First-principles data

compound & space group & method & formation enthalpy [eV/atom] \\
\hline
SrAu2Br8 & I422, No. 97 & r2SCAN+rVV10 & -0.77 \\
Ag2Sn3Se8 & C2/m, No. 12 & r2SCAN+rVV10 & -0.25 \\
Rb2SrNp2O7 & I4/mmm & DFT (r2SCAN) & -2.96 \\
NbCo5 & F-43m, No. 216 & DFT (r2SCAN) & 0.01 \\
LaGa2Al3 & C2/m, No. 12 & DFT (r2SCAN) & -0.38 \\
Na2Rh2NpS6 & C2/m, No. 12 & DFT (r2SCAN) & -1.22 \\
ZrTi2Ni2 & P4/mbm & DFT (r2SCAN) & -0.26 \\
Na3Sc3RuO8 & R-3m & DFT (r2SCAN) & -2.71 \\
Pd5BiSe2 & I4/mmm, No. 139 & r2SCAN+rVV10 & -0.27 \\
Y3Ru2Ga3 & Cmcm, No. 63 & DFT (r2SCAN) & -0.65 \\
ScFeGa3 & Pm-3m & DFT (r2SCAN) & -0.40 \\
Mg3MnN3 & P63/mmc & DFT (r2SCAN) & -0.74 \\
Li3USn2S6 & C2/m, No. 12 & DFT (r2SCAN) & -1.18 \\
La2Rh3PdSn4 & P-4m2, No. 115 & DFT (r2SCAN) & -0.81 \\
Cd2As2PI & C2/c, No. 15 & r2SCAN+rVV10 & -0.29 \\
CaAu4Sn5 & Immm, No. 71 & DFT (r2SCAN) & -0.26 \\
MnAlTe4 & P2/m, No. 10 & r2SCAN+rVV10 & -0.34 \\
C6H9O9P3 & P-1 & r2SCAN+rVV10 & -1.05 \\
Hf2TiNi2Pd2As4 & Pm, No. 6 & DFT (r2SCAN) & -0.77 \\
La2Cu2Al3 & C2/m, No. 12 & DFT (r2SCAN) & -0.41 \\
Sr2Pd3CuAs4 & P-4m2, No. 115 & DFT (r2SCAN) & -0.77 \\
Y2MgIn & P4/mmm, No. 123 & DFT (r2SCAN) & -0.40 \\
SrTi4(AsO4)6 & R-3 & DFT (r2SCAN) & -2.16 \\
ScNi4Sn6 & I-42m & DFT (r2SCAN) & -0.19 \\